DFT-LDA gives a neutral vacancy on the Ge sublattice in a sheet of GeIn2Te4 (28-site supercell) a density of electronic states g(E) within roughly 0.4 eV on either side of the Fermi level of 0.588 states/eV per atom.